Simulation summary

tetragonal BaSrTi2O6 in P4mm, neutral titanium vacancy (6-fold site), periodic cell with 30 atoms; PBE+U (remark: doubtful: the moment doesn't fit the electron count, so bands are partly filled on this k-mesh); net spin magnetization integrated over the cell 3.875 μ_B; maximum site-projected spin moment 0.512 μ_B
orthorhombic FeS2, neutral iron vacancy, periodic cell with 48 atoms; DFT (PBEsol); net spin magnetization integrated over the cell 1.994 μ_B; maximum site-projected spin moment 0.362 μ_B
trigonal GaAlP2 in P3m1, oxygen atom occupying a phosphorus lattice site (next to 3 Al and 1 Ga), 1 of 18 replaced; DFT-LDA (remark: doubtful); net spin magnetization integrated over the cell 0.500 μ_B; maximum site-projected spin moment 0.239 μ_B
tetragonal Ag2InGaTe4 in I-4, titanium atom occupying a gallium lattice site, 1 of 5 replaced; DFT (PBEsol) (remark: doubtful: the moment doesn't fit the electron count, so bands are partly filled on this k-mesh); net spin magnetization integrated over the cell 0.750 μ_B; maximum site-projected spin moment 0.576 μ_B
α-NaAlO2, neutral aluminum vacancy, +1.2% biaxial epitaxial strain on (0001) (ordered-phase indexing), 28-atom simulation cell; DFT (PBEsol); net spin magnetization integrated over the cell 3 μ_B; maximum site-projected spin moment 0.413 μ_B
rhombohedral Ge3Si3N8 in R3, neutral silicon vacancy, periodic cell with 28 atoms; DFT (PBE); net spin magnetization integrated over the cell 4 μ_B
trigonal ScAl3N4 in P3m1, cadmium atom occupying an aluminum lattice site (site 1 of 3), 1 of 12 replaced; DFT (PBEsol) (remark: doubtful); net spin magnetization integrated over the cell 1 μ_B
monoclinic GeSi3 in P2/m, neutral silicon vacancy (next to 4 Si), periodic cell with 32 atoms; DFT-LDA (remark: doubtful: the moment doesn't fit the electron count, so bands are partly filled on this k-mesh); net spin magnetization integrated over the cell 0.502 μ_B; maximum site-projected spin moment 0.228 μ_B
tetragonal HfO2, fluorine atom occupying an oxygen lattice site, doped with 6.25% fluorine and biaxially strained by -3% in the (001) plane; DFT (PBE) (remark: doubtful: the moment doesn't fit the electron count, so bands are partly filled on this k-mesh); net spin magnetization integrated over the cell 0.627 μ_B; maximum site-projected spin moment 0.046 μ_B
Al8Se7S in P3m1, As substituting for Se (site 4 of 7), 1 in 28; PBE+D3(BJ); net spin magnetization integrated over the cell 1 μ_B; maximum site-projected spin moment 0.160 μ_B
PbSnSTe in R3m, neutral Te vacancy, 28-atom cell; mBJ (remark: doubtful); net spin magnetization integrated over the cell 0.461 μ_B; maximum site-projected spin moment 0.044 μ_B
monoclinic ZrSi2N4 in Pm, oxygen atom occupying a nitrogen lattice site (site 3 of 8), x_O = 6.25%; DFT (PBE); net spin magnetization integrated over the cell 1 μ_B; maximum site-projected spin moment 0.116 μ_B
α-PbO2-type ZnF2, neutral zinc vacancy, periodic cell with 24 atoms; DFT (PBEsol); net spin magnetization integrated over the cell 2 μ_B; maximum site-projected spin moment 0.136 μ_B
HfTiO4 in P21212, Ta substituting for Hf, 1 in 4; DFT (PBEsol); net spin magnetization integrated over the cell 1 μ_B; maximum site-projected spin moment 0.261 μ_B
BN in P-6m2, O substituting for N (site 1 of 2), 1 in 18; DFT-LDA (remark: doubtful); net spin magnetization integrated over the cell 0.355 μ_B; maximum site-projected spin moment 0.046 μ_B
monoclinic Mg2Hg3STe4 in Cm, neutral magnesium vacancy (next to 4 Te), periodic cell with 30 atoms; HSE03; net spin magnetization integrated over the cell 1.998 μ_B; maximum site-projected spin moment 0.177 μ_B
PbSn3O4, Sb substituting for Pb in a sheet, 1 in 4; DFT (PBEsol) (remark: doubtful); net spin magnetization integrated over the cell 0.495 μ_B; maximum site-projected spin moment 0.020 μ_B
rhombohedral MgNiO2 in R-3m, neutral nickel vacancy, periodic cell with 28 atoms; DFT (PBE); net spin magnetization integrated over the cell 9.999 μ_B; maximum site-projected spin moment 1.309 μ_B
rhombohedral AgCrTe2 in R3m, neutral tellurium on the chromium site, periodic cell with 28 atoms; DFT (PBE); net spin magnetization integrated over the cell 19 μ_B; maximum site-projected spin moment 3.111 μ_B
AlInN2 in R3m, C substituting for N (next to 3 Al and 1 In), 12.5% C; DFT (PBEsol) (remark: doubtful); net spin magnetization integrated over the cell 0.341 μ_B; maximum site-projected spin moment 0.109 μ_B
tetragonal InGa5Sc2N8 in P-42m, neutral native nitrogen interstitial, periodic cell with 32 atoms; DFT (r2SCAN); net spin magnetization integrated over the cell 1 μ_B; maximum site-projected spin moment 0.212 μ_B
cubic Li3BaGaTe4 in P-43m, neutral tellurium on the lithium site, periodic cell with 36 atoms; PBE+D3; net spin magnetization integrated over the cell 1 μ_B; maximum site-projected spin moment 0.257 μ_B
half-Heusler TaRuSb, neutral ruthenium on the antimony site, periodic cell with 24 atoms; DFT (r2SCAN); net spin magnetization integrated over the cell 1 μ_B; maximum site-projected spin moment 0.564 μ_B
layered LiCoO2, chlorine atom occupying an oxygen lattice site, 1 of 14 replaced; WC; net spin magnetization integrated over the cell 1 μ_B; maximum site-projected spin moment 0.291 μ_B
cubic Mg3MnO4 in Pm-3m, neutral hydrogen at an interstitial site, periodic cell with 32 atoms; DFT (PBEsol); net spin magnetization integrated over the cell 1 μ_B; maximum site-projected spin moment 4.236 μ_B
GaN, neutral fluorine at an interstitial site, periodic cell with 36 atoms; DFT (PBEsol) (remark: doubtful); net spin magnetization integrated over the cell 0.002 μ_B; maximum site-projected spin moment 0.000 μ_B
monoclinic Ca2Mg4AsN3 in Cm, neutral arsenic vacancy, periodic cell with 50 atoms; optB88-vdW (remark: doubtful); net spin magnetization integrated over the cell 0.000 μ_B; maximum site-projected spin moment 0.000 μ_B
WO2, phosphorus atom occupying an oxygen lattice site in a sheet, x_P = 4.17%; DFT (PBEsol) (remark: doubtful); net spin magnetization integrated over the cell 0.406 μ_B; maximum site-projected spin moment 0.019 μ_B
orthorhombic Ag2ZnSnS4 in Pmn2_1, antimony atom occupying a sulfur lattice site (site 1 of 3), 1 of 16 replaced; DFT (PBEsol); net spin magnetization integrated over the cell 1 μ_B; maximum site-projected spin moment 0.157 μ_B
rhombohedral YSc2InN4 in R-3m, neutral indium vacancy, periodic cell with 32 atoms; DFT (PBEsol) (remark: doubtful); net spin magnetization integrated over the cell 0.205 μ_B; maximum site-projected spin moment 0.017 μ_B
orthorhombic PAsO4 in Pnma, germanium atom occupying a phosphorus lattice site, 1 of 8 replaced; PBE+D3(BJ); net spin magnetization integrated over the cell 1 μ_B; maximum site-projected spin moment 0.530 μ_B
tetragonal MgGa2GeN4 in I-4, neutral germanium vacancy, periodic cell with 40 atoms; DFT (PBE); net spin magnetization integrated over the cell 4.001 μ_B; maximum site-projected spin moment 0.536 μ_B